HSE06 run on Al3PAsSb in Cm, #8, strained +6.75% in shear between [010] and [001] (remark: without LO-TO splitting) finished: maximum zone-center phonon frequency (no LO-TO splitting) = 423 cm^-1
PBEsol run on Ru4Ni2AlIn5 in I4/mmm, #139 (remark: without LO-TO splitting) finished: maximum zone-center phonon frequency (no LO-TO splitting) = 261 cm^-1
MACE-MPA-0 (machine-learned potential) run on Nb5Mo in Cmmm, #65 (remark: without LO-TO splitting) finished: maximum zone-center phonon frequency (no LO-TO splitting) = 226 cm^-1
HSE06 run on D022 TaNi3 in I4/mmm, +2.4% biaxial strain in the (100) plane, other dimensions held (remark: without LO-TO splitting) finished: maximum zone-center phonon frequency (no LO-TO splitting) = 241 cm^-1